First-principles data

When a native Si interstitial in Ga2SiS (#122) is calculated with r²SCAN with HSE06 band edges, the transition level above valence band (-1/-2) is 1.43 eV and the transition level below conduction band (-1/-2) is 0.69 eV. We ran r²SCAN with HSE06 band edges on a Mg monovacancy in ordered Mg0.8Cd0.2S (#119) (crystallographic site 4e, x/a = 0, y/b = 0, z/c = 0.4) (remark: further charges may be stable) and found that its transition level above valence band (+4/+2) is 0.11 eV, its transition level below conduction band (+4/+2) is 3.63 eV, its transition level above valence band (-1/-2) is 2.13 eV and its transition level below conduction band (-1/-2) is 1.61 eV. We ran r²SCAN with HSE06 band edges on a native Sc interstitial in wolframite-type ScTaO4 and found that its transition level above valence band (+3/+2) is 4.18 eV, its transition level below conduction band (+3/+2) is 1.62 eV, its transition level above valence band (+2/+1) is 4.51 eV, its transition level below conduction band (+2/+1) is 1.29 eV, its transition level above valence band (+1/0) is 4.80 eV and its transition level below conduction band (+1/0) is 1.00 eV. We ran DFT (r2SCAN) on F on O's site next to N on O's site in monoclinic ZrO2 (P21/c) (remark: F_O–N_O(+6) may not be converged; F_O–N_O(+5) may not be converged) and found that its transition level above valence band (+6/+5) is 0.10 eV. We ran hybrid DFT (HSE06) on a substitutional Li impurity at the Mg site in MgTi2O2(PO4)2 (#14) (remark: further charges may be stable) and found that its transition level above valence band (0/-1) is 1.08 eV and its transition level below conduction band (0/-1) is 3.99 eV. We ran DD-RSH-CAM on a Se antisite on the Zn site in ordered Cd0.75Zn0.25Se (#215) (remark: further charges may be stable) and found that its transition level above valence band (+2/+1) is 0.45 eV, its transition level below conduction band (+2/+1) is 1.77 eV, its transition level above valence band (+1/0) is 0.73 eV, its transition level below conduction band (+1/0) is 1.49 eV, its transition level above valence band (0/-2) is 2.01 eV and its transition level below conduction band (0/-2) is 0.20 eV. When a S monovacancy in platinum tin sulfide Pt2SnS6 (#12) (4i site at (0.33, 0, 0.9)) is calculated with hybrid DFT (HSE06) (remark: further charges may be stable), the transition level above valence band (+2/+1) is 0.02 eV, the transition level below conduction band (+2/+1) is 1.91 eV, the transition level above valence band (+1/0) is 1.31 eV, the transition level below conduction band (+1/0) is 0.62 eV, the transition level above valence band (0/-1) is 1.79 eV and the transition level below conduction band (0/-1) is 0.14 eV. We ran DD-RSH-CAM on a substitutional Br impurity at the Se site in ullmannite-type IrSbSe (#198) (remark: further charges may be stable) and found that its transition level above valence band (+1/0) is 1.67 eV and its transition level below conduction band (+1/0) is 0.04 eV. We ran r²SCAN+rVV10 with HSE06 band edges on a substitutional Cr impurity at the Zn site in zinc telluride ZnTe (#216) (remark: further charges may be stable) and found that its transition level above valence band (+1/0) is 0.39 eV, its transition level below conduction band (+1/0) is 1.93 eV, its transition level above valence band (0/-1) is 1.24 eV and its transition level below conduction band (0/-1) is 1.08 eV. Measurements on ZnTe (F-43m) find a defect level above the valence band of 1.4 eV (for Cr, acceptor (-/0), substitutional on cation site). When a C monovacancy in SiC (#186) (Wyckoff site 2a, x = 0, y = 0, z = 0.17) is calculated with r²SCAN with HSE06 band edges (remark: further charges may be stable), the transition level above valence band (+2/+1) is 1.54 eV, the transition level below conduction band (+2/+1) is 1.33 eV, the transition level above valence band (+1/0) is 1.80 eV, the transition level below conduction band (+1/0) is 1.07 eV, the transition level above valence band (0/-1) is 2.82 eV and the transition level below conduction band (0/-1) is 0.05 eV. We ran hybrid DFT (HSE06) on Ga vacancy in In3GaP4 (P-43m) and found that its transition level above valence band (+3/+1) is 0.36 eV, its transition level below conduction band (+3/+1) is 1.21 eV, its transition level above valence band (+1/-3) is 1.12 eV and its transition level below conduction band (+1/-3) is 0.45 eV. When a substitutional Cl impurity at the O site in barium indium oxide BaIn2O4 (#14) (crystallographic site 4e, x/a = 0.09, y/b = 0.69, z/c = 0.45) is calculated with r²SCAN with HSE06 band edges, the transition level above valence band (+1/0) is 2.70 eV and the transition level below conduction band (+1/0) is 0.01 eV. We ran DD-RSH-CAM on a substitutional C impurity at the O site in BaMo4O8(PO4)2 (#121) (8i site at (0.13, 0.13, 0.59)) (remark: further charges may be stable) and found that its transition level above valence band (0/-1) is 3.01 eV, its transition level below conduction band (0/-1) is 1.45 eV, its transition level above valence band (-1/-2) is 4.08 eV and its transition level below conduction band (-1/-2) is 0.38 eV. When a substitutional Mg impurity at the In site in strontium indium tantalum oxide Sr2InTaO6 (#87) is calculated with r²SCAN with HSE06 band edges (remark: further charges may be stable; The perfect crystal gains by a distortion that a defect or a carrier set off in another calculation, so it is probably unstable at 0 K, and these numbers are for the undistorted form), the transition level above valence band (0/-1) is 1.01 eV and the transition level below conduction band (0/-1) is 4.88 eV. We ran r²SCAN with HSE06 band edges on an O monovacancy in BaGe4O9 (#150) (6g site at (0.25, 0.51, 0.33)) (remark: further charges may be stable) and found that its transition level above valence band (+2/0) is 2.83 eV and its transition level below conduction band (+2/0) is 2.37 eV. When a substitutional Ga impurity at the Hf site in ordered Hf0.5Zr0.5O2 (#7) (ordered alloy phase) is calculated with DFT (r2SCAN), the transition level above valence band (0/-1) is 0.22 eV. We ran hybrid DFT (HSE06) on H in an interstitial position in gold niobium telluride Au3NbTe4 (#215) and found that its transition level above valence band (+1/-1) is 0.38 eV and its transition level below conduction band (+1/-1) is 1.20 eV. We ran hybrid DFT (HSE06) on N on O's site next to Sr on La's site in hexagonal La2O3 (P-3m1) and found that its transition level above valence band (-1/-2) is 2.52 eV and its transition level below conduction band (-1/-2) is 2.78 eV. When a substitutional N impurity at the S site in BiCdS2Br (#12) (4i site at (0.08, 0, 0.76)) is calculated with r²SCAN with HSE06 band edges (remark: further charges may be stable), the transition level above valence band (0/-1) is 0.33 eV and the transition level below conduction band (0/-1) is 2.25 eV. When a substitutional F impurity at the S site in silver zinc indium sulfide AgZn2InS4 (#121) is calculated with r²SCAN with HSE06 band edges, the transition level above valence band (+1/-1) is 1.60 eV and the transition level below conduction band (+1/-1) is 0.57 eV. We ran DD-RSH-CAM on an As antisite on the Zn site in chalcopyrite ZnGeAs2 (#122) (remark: further charges may be stable) and found that its transition level above valence band (+2/+1) is 0.22 eV, its transition level below conduction band (+2/+1) is 0.96 eV, its transition level above valence band (+1/-1) is 1.06 eV and its transition level below conduction band (+1/-1) is 0.11 eV. When a native Rb interstitial in rubidium dysprosium oxide RbDyO2 (#166) is calculated with hybrid DFT (HSE06) (remark: further charges may be stable; 4f levels left out), the transition level above valence band (+1/0) is 5.04 eV and the transition level below conduction band (+1/0) is 0.04 eV. When H in an interstitial position in Cu2CdSiTeSe3 (#8) is calculated with hybrid DFT (HSE06), the transition level above valence band (+1/-1) is 0.69 eV and the transition level below conduction band (+1/-1) is 0.68 eV. When a substitutional Li impurity at the Mg site in magnesium gallium oxide MgGa2O4 (#91) is calculated with r²SCAN with HSE06 band edges, the transition level above valence band (0/-1) is 1.53 eV and the transition level below conduction band (0/-1) is 3.23 eV.